Simulation summary

crystal, case, method, remark, C_Q(¹⁷O) [MHz], EFG tensor asymmetry
amorphous InGaZnO_x (In/Ga/Zn molar ratio 1/1/4), "O atom (bonded to 1 In, 1 Ga and 1 Zn; 3.70 Å from the defect) at an O vacancy holding two H (charge 0; as two H on metals; the missing O was bonded to 1 Ga and 2 Zn; nearest metals Zn at 1.8 Å, Zn at 1.9 Å, Ga at 2.4 Å, Zn at 3.3 Å and Ga at 3.3 Å)", r²SCAN, such values missed their lab check; a learned potential made the glass, 5.04, 0.33
amorphous InGaZnO_x (In/Ga/Zn molar ratio 4/1/1), "O atom (bonded to 3 In and 1 Zn; 3.29 Å from the defect) at an O vacancy (charge +2; the missing O was bonded to 3 In and 1 Zn; nearest metals In at 2.4 Å, In at 2.6 Å, Zn at 2.6 Å, In at 2.7 Å and In at 3.3 Å)", r²SCAN, such values missed their lab check; a learned potential made the glass, 2.67, 0.67